First-principles data

| Crystal | System | Theory | Remark | Energy per atom relative to the bulk metal [eV] | Binding energy per atom against free atoms (positive if bound) [eV] | Energy to split into adsorbed clusters of 3 and 2 atoms [eV] |
|---|---|---|---|---|---|---|
| 5-atom Ag cluster on clean Si(100), p(2×2) asymmetric-dimer reconstruction | lowest form found, unreacted with the surface | PBEsol | the same calculation in r2SCAN+rVV10 missed its lab check | 0.19 | 2.90 | 0.89 |